Simulation summary

CuCd2GaS4 (010) (Cm), 5.8 Å film | HSE03 | theoretical minimum direct band gap: 1.746 eV